crystal  case  theory  remark  ¹⁷O quadrupolar coupling constant C_Q [MHz]
amorphous InGaZnO4  O atom (bonded to 1 In, 1 Ga and 1 Zn; 2.80 Å from the defect) at interstitial H (charge +1; as a hydroxyl; nearest metals Zn at 2.2 Å, Ga at 2.3 Å, In at 2.4 Å, In at 2.6 Å and Zn at 2.7 Å)  HSE06 on r2SCAN geometries  such values missed their lab check; a learned potential made the glass  6.06